Task: estimate the LAK on r2SCAN geometries result for an O atom (bonded to 1 In and 3 Zn; 2.74 Å from the defect) at interstitial H (charge -1; as a hydroxyl; nearest metals Zn at 2.4 Å, Zn at 2.5 Å, In at 2.6 Å, Zn at 2.7 Å and In at 2.9 Å) in amorphous In-Zn oxide (In:Zn = 1:5) (remark: such values missed their lab check; a learned potential made the glass; it may ionize in a larger cell; metals trap two of the electrons, and in HSE06 such forms are almost never as stable as charge +1).
Answer: quadrupole coupling C_Q of ¹⁷O 2.24 MHz

Q: What does RPBE on rescaled rev-vdW-DF2 geometries give for Ag in place of one Mo atom 2.3 Å below the stepped Mo(321) surface (remark: the same calculation in rev-vdW-DF2 missed its lab check on pure metals)?
A: The substitution energy (Ag taken from solid Ag, Mo returned to solid Mo) is 2.23 eV and the segregation energy (from the like site 4.0 Å deep, negative if this site is favored) is 0.31 eV.

Task: estimate the B2GP-PLYP-D3(BJ)//ωB97X-D3(BJ) result for the gas-phase dissociative ionization e⁻ + Ge(O)H2 → GeH2⁺ (as loosely held pieces) + O + 2 e⁻ (remark: not checked against measurements).
Answer: thermochemical threshold energy at 0 K 13.36 eV

Q: What does r2SCAN give for a Ga atom (bonded to 5 O; 3.98 Å from the defect) at an O vacancy (charge 0; the missing O was bonded to 1 In, 1 Ga and 1 Zn; nearest metals In at 1.8 Å, Zn at 1.9 Å, Ga at 2.3 Å, In at 2.9 Å and In at 3.5 Å) in amorphous InGaZnO4 (remark: such values missed their lab check; a learned potential made the glass)?
A: The quadrupole coupling C_Q of ⁷¹Ga is -25.6 MHz and the field-gradient asymmetry η is 0.56.

Task: estimate the PBEsol on rescaled r2SCAN geometries result for the Mg_Cu-B_i pair in Cu (Fm-3m) (108-site cell, d_pair = 4.07 Å, 1 host neighbor in common, CN(B–Cu) = 6) (remark: not checked against measurements; the lone B has another site of nearly the same energy; may not be converged with the k-mesh).
Answer: binding energy (positive if they attract) 0.000 eV

Q: What does transition-state theory on optB88-vdW//r2SCAN+rVV10 give for the reaction Si-H* + SiH3Cl → Si-SiH2Cl* + H2 on H–Si(110) (every top-layer Si singly H-terminated) (cell footprint 1.25 nm², gas pressure set to 10 Pa) (remark: r2SCAN+rVV10 missed its lab check on sticking probabilities; with estimated vibrations)?
A: The log10 of the net rate per site in s⁻¹, ignoring competing reactions (150 °C) is -22.4, the log10 of the net rate per site in s⁻¹, ignoring competing reactions (250 °C) is -17.9, the log10 of the net rate per site in s⁻¹, ignoring competing reactions (350 °C) is -14.8 and the log10 of the net rate per site in s⁻¹, ignoring competing reactions (450 °C) is -12.5.

Q: What does PBEsol give for randomly distributed substitutional V on Si sites in Si2 V1 (P6222) (defect-to-lattice-site ratio 12.2:100, corresponding to 18% of the silicon positions)?
A: The typical distance from V to the nearest V is 2.53 Å, the typical distance from V to the nearest Si is 2.49 Å and the typical distance from Si to the nearest Si is 2.49 Å.

Task: estimate the PBEsol result for Pca2₁ HfO2 (film orientation (001), biaxial strain +2%, domain state: single, tensor axes: 1 = long axis, 3 = P direction from the fluorite reference) (remark: not checked against measurements).
Answer: elastic constant C11 275 GPa, elastic constant C22 374 GPa, elastic constant C33 355 GPa, elastic constant C23 111 GPa, elastic constant C13 78 GPa and elastic constant C12 88 GPa

Task: estimate the r2SCAN-D4//ωB97X-D3(BJ) result for the exit-channel complex of the protolysis Ni(CH2CHCH2)2(g) + CH3OH(g) → Ni(CH2CHCH2)(CH3O)(g) + CH3CHCH2(g) (spin multiplicity 1) (remark: not checked against measurements).
Answer: enthalpy at 298 K relative to the separated reactants -25.0 kJ/mol

Task: estimate the DD-r2SCAN result for nitrogen on the aluminum site in w-AlN (N↑ − N↓ equivalent to 1 μB at q = -3 and 0 μB at q = -4, higher-lying local minimum at q = -3) (remark: an unsure charge correction).
Answer: transition level above valence band (-3/-4) 5.66 eV and transition level below conduction band (-3/-4) 0.98 eV

Task: estimate the PBE0-D3(BJ)//ωB97X-D3(BJ) result for the gas-phase dissociative ionization e⁻ + In(OAc)2 → In(OAc)⁺ + OAc + 2 e⁻ (remark: not checked against measurements).
Answer: thermochemical threshold energy at 0 K 10.67 eV

Task: estimate the r2SCAN+rVV10 result for polar o-Hf0.5Zr0.5O2 with 6.25% of the cations replaced by Y and 1.56% of the O sites left vacant as compensation (uniform switching through the tetragonal structure, (001) film, ε_biax = -2%, one quasirandom Hf15Zr15Y2O63 cell).
Answer: volume per cation site (at the transition state) 32.92 Å³ and calculated band gap (at the transition state) 4.2 eV